## MgZn2O3 (space group No. 44), (001)-plane biaxial strain: +0.8%
PET-OMAD-S (machine-learned potential) results
energy relative to the unstrained cell: 0.475 meV/atom
mean in-plane stress, positive in tension: 0.790 GPa